{"formula": "Cd3SiO", "sg": "Imma, no. 74", "xc": "TASK", "electronic density of states near the Fermi level (within about 0.2 eV) [states/eV per atom]": 0.114}
{"formula": "Ta2Cr2AlC3", "sg": "P6_3/mmc, no. 194", "case": "biaxially strained by +0.5% in the (0001) plane", "xc": "PET-OMat-S (machine-learned potential)", "elastic strain energy [meV atom⁻¹]": 0.805, "mean in-plane normal stress in the tension-positive convention [GPa]": 2.219}
{"formula": "Sn2CdO2I2", "sg": "C2/m, no. 12", "xc": "rVV10", "ΔH_f [eV atom⁻¹]": -1.2}
{"formula": "MnPd2Ga", "sg": "I4/mmm, no. 139", "xc": "PBEsol", "atomic volume [A^3/atom]": 14}
{"formula": "indium bismuthide (InBi)", "sg": "P-6m2, no. 187", "xc": "rev-vdW-DF2", "calculated band gap E_g [eV]": 0.0}
{"formula": "CaYSeS", "sg": "P4mm, no. 99", "xc": "PBEsol", "B_0 [GPa]": 75}
{"formula": "Ag2CdGeTe4", "sg": "I-42m, no. 121", "xc": "PBEsol", "atomic volume [A^3/atom]": 31}
{"formula": "W6CoPtNi4", "sg": "Amm2", "case": "-4.5% biaxial strain in the (100) plane", "xc": "OFR2", "electronic density of states near the Fermi level (within about 0.4 eV) [states/eV per atom]": 0.843, "elastic strain energy [meV atom⁻¹]": 113.4, "mean in-plane normal stress in the tension-positive convention [GPa]": -29.01}
{"formula": "Cs3In3As2", "sg": "R-3m", "xc": "PBEsol", "atomic volume [A^3/atom]": 33}
{"formula": "Ca4Ag3Ge", "sg": "R-3m, no. 166", "xc": "SevenNet-l3i5 (machine-learned potential)", "second-order elastic constant C44 [GPa]": 17.40, "Poisson's ratio (Voigt–Reuss–Hill average)": 0.292, "polycrystalline P-wave velocity [km s⁻¹]": 3.749, "polycrystalline transverse sound velocity [km s⁻¹]": 2.033, "Θ_D (elastic) [K]": 229.7}
{"formula": "KBiZr2O6", "sg": "R3, no. 146", "xc": "HSE06", "length of lattice vector a [angstrom]": 5.831, "cell length c [angstrom]": 14.63, "mass density [g/cm3]": 6.091, "mean nearest-neighbour (NN) spacing [angstrom]": 2.136}
{"formula": "Cu2AuTe6", "sg": "P-31m", "case": "on the lattice of Pd2AuTe6", "xc": "HSE06", "calculated band gap E_g [eV]": 0.0}